Calculated properties

Sc4Se2Te [Cmcm]
functional: DFT-r2SCAN
B_0: 79 GPa